DFT results

Calculations on Ga₂AuY (space group #63) with r2SCAN yield a C44 of 31.6 GPa, a C55 of 68.9 GPa and a C66 of 35.1 GPa.
Calculations on Zn₇Nb (space group #225) with r2SCAN yield a C11 of 124 GPa, a C12 of 99.0 GPa and a C44 of 67.8 GPa.
With r2SCAN+rVV10, we obtain for Sr₆Sb₂AsP (space group #14) a C44 of 20.0 GPa, a C55 of 13.8 GPa, a C66 of 21.2 GPa, a C15 of -0.1 GPa, a C25 of -0.6 GPa and a C35 of 0.8 GPa.
With r2SCAN+U, we obtain for BaCa2VF8 (space group P2/m) a C44 of 31.0 GPa, a C55 of 19.5 GPa, a C66 of 30.5 GPa, a C15 of -18.8 GPa, a C25 of -0.8 GPa and a C35 of -4.2 GPa.